First-principles data

ordered Hg0.2Zn0.8S(120) surface (I-4, no. 82) by r2SCAN => surface energy 0.47 J/m²
Pb3Pt2Sn3O16 (P2), (11-2) surface by r2SCAN => surface energy 1.16 J/m²
cobalt copper germanide (CoCu4Ge) (P21/m, no. 11), (001) surface plane by r2SCAN => surface energy 1.11 J/m²
YRh3 (P63/mmc), (10-11) surface by r2SCAN => surface energy 2.02 J/m²
silver vanadium tungsten oxide (AgVWO6) (P-1, no. 2), (110) surface plane by r2SCAN => surface energy 0.51 J/m²
Ag2Ru2O7 (Fd-3m), (331) surface by r2SCAN => surface energy 1.07 J/m²
Ba3HfSn2O9 (P4/mmm), (201) surface by r2SCAN => surface energy 1.30 J/m²
Ba4Zn4Ge19 (R3c), (0001) surface by r2SCAN (remark: may be polar) => surface energy 0.74 J/m²
LiLaLuBiO6 (P21), (10-2) surface by r2SCAN => surface energy 1.02 J/m²
Se3Te(21-30) surface (P3121, no. 152) by r²SCAN+rVV10 => surface energy 0.22 J/m²
zirconium zinc aluminum germanide (ZrZnAlGe) (I-4m2, no. 119), (110) surface plane by r2SCAN => surface energy 1.35 J/m²
rubidium chromium selenide (Rb4CrSe4) (P42/nmc, no. 137), (210) surface plane by r²SCAN+rVV10 => surface energy 0.25 J/m²
LiInHfZrS6 (C2/c), (100) surface by r²SCAN+rVV10 => surface energy 0.68 J/m²
β-sodium gallate(010) surface by r²SCAN+rVV10 => surface energy 1.38 J/m²
tantalum carbide (Ta3C2) (R3m, no. 160), (01-12) surface plane by r2SCAN => surface energy 3.02 J/m²
HO2Tl(010) surface (Pmn21, no. 31) by r²SCAN+rVV10 => surface energy 0.87 J/m²
barium lead sulfide (BaPbS2) (P21/c, no. 14), (010) surface plane by r2SCAN => surface energy 0.24 J/m²
Nb7O40RhTa7Tc(001) surface (Cm, no. 8) by r2SCAN => surface energy 0.70 J/m²
magnesium orthogermanate(001) surface (P4122, no. 91) by r2SCAN (remark: may be polar) => surface energy 2.04 J/m²
Sc2V2O7 (Fd-3m), (110) surface by r2SCAN => surface energy 1.03 J/m²
CNTi2(10-14) surface (R-3m, no. 166) by r2SCAN => surface energy 1.57 J/m²
ordered RuGe0.5Si0.5(10-1) surface (P21, no. 4) by r2SCAN => surface energy 2.02 J/m²
cesium thorium selenide (Cs2Th2Se5) (Cmc21, no. 36), (021) surface plane by r²SCAN+rVV10 => surface energy 0.50 J/m²
lanthanum iridium oxide (La13Ir3O24) (R-3, no. 148), (3-2-12) surface plane by r2SCAN => surface energy 0.93 J/m²
Cu6GaGe (R-3m), (01-18) surface by r2SCAN => surface energy 1.20 J/m²
Zr5CN4 (P63/mmc), (21-30) surface by r2SCAN => surface energy 2.41 J/m²
thorium mercury telluride (Th2HgTe) (Fm-3m, no. 225), (321) surface plane by r²SCAN+rVV10 => surface energy 0.99 J/m²
PaO(BO3) (Pmma), (010) surface by r²SCAN+rVV10 => surface energy 0.98 J/m²
magnesium vanadium nitride (Mg2VN3) (Cmc21, no. 36), (010) surface plane by r²SCAN+rVV10 => surface energy 1.88 J/m²
CuH3MgO3(011) surface (P212121, no. 19) by r²SCAN+U+rVV10 => surface energy 0.59 J/m²
ordered W0.5Mo0.5O3(104) surface (P-1, no. 2) by r²SCAN+U+rVV10 => surface energy 0.61 J/m²
Br5S3Sb3Sn(10-2) surface (P1, no. 1) by r²SCAN+rVV10 => surface energy 0.23 J/m²